Computed values

clean (010) face of orthorhombic NiSi (Pnma, shortest axis b), surface Ni atom (bonded to 5 Si, and to Ga of the adsorbate; 0.1 Å below the adsorbate-free surface's top heavy atom) beside reacted GaEt3 (split into C2H5Ga (on Ni) and 2 × C2H5 (on Si)), surface coverage 0.89 nm⁻² by PBEsol ΔSCF on r²SCAN+rVV10 geometries (remark: its lab check passed, but had no case like this; the thin slab distorts; the surface is metastable, as it has a lower form; other products may be lower) => Ni 2p3/2 BE shift from the substrate signal -0.46 eV
bare NiAl(110), Ni atom (in C3NiO3; bonded to 3 C, and to 2 Ni and Al of the surface) of reacted Ni(CO)4 (split into C3NiO3 (on Al and Ni) and CO (on Ni)), coverage 1.08 per nm² by RPBE ΔSCF on r²SCAN+rVV10 geometries (remark: not checked against measurements; other products may be lower; less sure for a transition metal in a compound) => Ni 2p3/2 binding energy shift relative to Ni bonded to 4 C in gas-phase Ni(CO)₄, with the work function of the adsorbate-free surface added -3.27 eV